We ran WC on La2AgF8 [C2/m] (remark: doubtful: it includes the strain energy of another functional's geometry) and found that its ΔH_f is -3.31 eV per atom. We ran HISS on the (001) surface of Au3Ag4 [C2/m] (12.5 Å film) and found that its electron work function is 4.39 eV. When tetragonal AsScSr(1 0 0) surface [P4/nmm] (film thickness 14.9 Å) is calculated with PBEsol, the surface formation energy is 0.87 J m-2. When orthorhombic Au2Nb2Rh(0 0 1) surface [Immm] (film thickness 14.3 Å) is calculated with HISS+SOC (remark: doubtful: it includes the strain energy of another functional's geometry), the surface formation energy is 1.93 J m-2. We ran r2SCAN on a neutral Ca vacancy defect in tetragonal AuCa2Ga [P4/mmm] (32-site supercell, all Δμ = 0 relative to the elemental phases) and found that its formation energy E_f is 1.20 eV. We ran PET-OMat-S+D3(BJ) (machine-learned potential) on a neutral H vacancy defect in monoclinic BrHNa2O [P2_1/m] (30-site supercell, all Δμ = 0 relative to the elemental phases) and found that its formation energy E_f is 2.90 eV. We ran r²SCAN+D4 on the (100) surface of Cu2O [Cmcm] (3.7 Å film) and found that its surface formation energy is 0.86 J m-2. When an Y dopant on a Sr site (site 2 of 3) in monoclinic CaO6Sr5 [C2/m] (20% Y doping) is calculated with r2SCAN, the computed widest band gap in the vicinity of the Fermi level is 3.794 eV and the computed occupied-unoccupied gap is 0.000 eV. We ran GW (G0W0 from r²SCAN) on an isolated sheet of monoclinic MoSe2Te2W [Cm] (1L nanosheet) and found that its computed bandgap energy is 1.98 eV. When tetragonal AlNiTi2(1 0 0) surface [I4/mmm] (film thickness 10.3 Å) is calculated with HSE06, the computed bandgap energy is 0.00 eV. When Pd substituting for Rh (next to 1 As, 2 Rh and 5 Sn) in Rh4Sn3As [Pm] (1 in 16) is calculated with PBEsol, the substitutional energy is -0.27 eV. We ran PET-OMat-S (machine-learned potential) on a Cd dopant on an Al site (12-fold site) in tetragonal Al4CoMn3 [P4/mmm] (1 in every 16 substituted) and found that its substitutional energy is 1.66 eV.